DFT results

freestanding (111)-oriented HfO2 thin film 3 cation layers thick, cut from the ferroelectric orthorhombic Pca2_1 phase, polarized along c, with F⁻ adsorbates on the positive surface and fluorine substituted for oxygen on the negative, each at a coverage of 1 per 45 Å² | r²SCAN on r²SCAN+rVV10 geometries (remark: not checked against measurements) | surface energy (mean of both faces, relative to the crystal and free HF and H2O at 0 K): 0.89 J/m2 | energy relative to the bulk monoclinic (P21/c) phase and free HF and H2O at 0 K: 475.7 meV per cation | energy of the crystal that it was cut from relative to the bulk monoclinic (P21/c) phase: 61.7 meV per cation | energy change from the bare film (per pair of charges put on the faces, taking up HF and giving off H2O, negative if favorable): -3.035 eV | vacuum level at the polarization's positive face minus that at its negative face: 0.55 eV
freestanding ZrO2 membrane with (101) faces and 6 cation layers, derived from the tetragonal P42/nmc polymorph, clean slab, indexed to a 3.6 × 3.6 × 5.2 Å bulk cell | r²SCAN+rVV10 (remark: not checked against measurements) | surface energy (mean of both faces): 1.46 J/m2 | energy relative to the bulk monoclinic (P21/c) phase: 406.8 meV per cation | energy of the crystal that it was cut from relative to the bulk monoclinic (P21/c) phase: 60.9 meV per cation | magnitude of the difference between its faces' vacuum levels: 0.00 eV
a free-standing (111) film of 8 cation layers cut from monoclinic (P21/c) Hf0.5Zr0.5O2, Hf and Zr in alternate planes, bare | one-shot HSE06 on r²SCAN+rVV10 orbitals and geometries (remark: not checked against measurements) | surface energy (mean of both faces): 1.29 J/m2 | energy relative to the bulk monoclinic (P21/c) phase: 247.2 meV per cation
unsupported (110) slab of rutile TiO2 (space group P42/mnm) containing 4 cation layers, 2×1 surface supercell (38 Å²), each surface carrying 2 substitutional NH on O sites | LDA on r²SCAN+rVV10 geometries (remark: not checked against measurements) | surface energy (mean of both faces, relative to the crystal and free NH3 and H2O at 0 K): 1.55 J/m2 | energy change from the bare film (per O replaced by NH, taking up NH3 and giving off H2O, negative if favorable): 0.931 eV